{"formula": "Co3Ni4Pd", "sg": "R3m", "xc": "GGA-PBEsol", "formation energy [eV per atom]": 0.1}
{"formula": "KSe2Tl", "sg": "I4/mcm", "xc": "HISS", "calculated largest E_g near the Fermi energy [eV]": 2.362, "calculated HOMO-LUMO gap [eV]": 2.362}
{"formula": "BiIn2S4", "sg": "Imma", "xc": "GGA-PBEsol", "N(E) within ~0.4 eV of E_F [states/eV per atom]": 0.257}
{"formula": "AuCa2Ge4Ir3", "sg": "P-4m2", "case": "neutral point defect Au(Ge) (site 2 of 3), cell size N_atoms = 30", "xc": "rev-vdW-DF2", "remark": "doubtful: the average over energy may be far from the value at the Fermi level itself, and can even change the other way", "N(E) within ~0.4 eV of E_F [states/eV per atom]": 0.571}
{"formula": "In2MoPt9", "sg": "P4/mmm", "case": "point defect Cu(Pt) (site 3 of 4), 1 out of 18", "xc": "PET-MAD-S 1.6 (machine-learned potential)", "substitution energy [eV]": 0.4}
{"formula": "In2NZr4 (110)", "sg": "I41/amd", "case": "film thickness 7.8 Å", "xc": "HISS", "calculated electronic band gap [eV]": 0.0}
{"formula": "MgNi4P2", "sg": "P42/mnm", "case": "neutral point defect Ni(Mg), supercell size: 28 atoms, reference: pure elements", "xc": "MACE-MPA-0 (machine-learned potential)", "E_form [eV]": 1.3}
{"formula": "Hf3TiS8", "sg": "R-3m", "xc": "GGA-PBEsol", "shear sound speed (polycrystalline) [km s⁻¹]": 2.384, "Debye temperature from elastic constants [K]": 283.5}
{"formula": "NbSi2Ti2", "sg": "P4/mbm", "case": "point defect Zr(Ti), 1 out of 12", "xc": "LDA", "N(E) within ~0.4 eV of E_F [states/eV per atom]": 0.530}
{"formula": "Ge6Rh7Sc4", "sg": "Im-3m", "xc": "HISS", "N(E) within ~0.4 eV of E_F [states/eV per atom]": 0.306}
{"formula": "AlGa2P2Sb", "sg": "Cm", "xc": "GGA-PBEsol", "shear sound speed (polycrystalline) [km s⁻¹]": 3.142, "Debye temperature from elastic constants [K]": 366.9}
{"formula": "Hg2ORb4 (010)", "sg": "C2/m", "case": "film thickness 10.6 Å", "xc": "r2SCAN+D3(BJ)-ATM", "surface energy σ [J/m2]": 0.3}
{"formula": "BiGaHfNi2Ti", "sg": "Fdd2", "xc": "HSE", "remark": "doubtful", "calculated electronic band gap [eV]": 0.6}
{"formula": "LiO3Re (11-20)", "sg": "R3c", "case": "film thickness 7.6 Å", "xc": "r2SCAN+rVV10", "calculated electronic band gap [eV]": 0.0}
{"formula": "W3GeSi5", "sg": "Fmm2", "case": "neutral W vacancy (next to 1 Ge and 9 Si), 27-atom cell", "xc": "HSE", "N(E) within ~0.4 eV of E_F [states/eV per atom]": 0.109}
{"formula": "C3NbTaTi2 (11-20)", "sg": "R3m", "case": "film thickness 4.6 Å", "xc": "BLYP", "WF [eV]": 3.0}